Formula; Space group; System; Functional; Mean atomic volume [Å³ per atom]
Ga2AlP2As; No. 119; pressurized to 2 GPa; GFN1-xTB (tight binding); 21.8
MgGa2SnAs4; I-42m; -; r2SCAN meta-GGA; 25.1
CaSnSe3 (calcium tin selenide); No. 62; -; r²SCAN+D3(BJ); 25.4
Y6AlGaSe4; C2/m; +1.5% biaxial strain in the (001) plane; SCAN+rVV10; 24.9
intermetallic Nb3CuAu2Zn6; No. 65; -; BEEF-vdW; 16.0
intermetallic Mg2ScPt3; No. 123; -; DFT (PBEsol); 16.1
In5Al2As4P3; No. 160; -; DFT (PBEsol); 25.4
In2GaAsSb2; No. 115; -; AM05; 30.7